Compound & Case & Theory & Remark & Activation energy (Ea) relative to the adsorbed reactant state [eV] \\
\hline
dissociation of SiHOC(CF3)(CHC(CF3)(O))* into hfac* and SiH* on the Ru(0001) surface & hfac: hexafluoroacetylacetonate & rev-vdW-DF2 & this method missed its lab check & 0.32 \\
elementary step MoO2Cl2* → MoO2Cl* + Cl* on Si-covered Mo(110) with 10.7 preadsorbed Si atoms per nm² & surface cell area 1.12 nm² & optB88-vdW//rev-vdW-DF2 & the same calculation in rev-vdW-DF2 missed its lab check on clean surfaces' barriers; an adsorbed state may be short-lived & 0.28 \\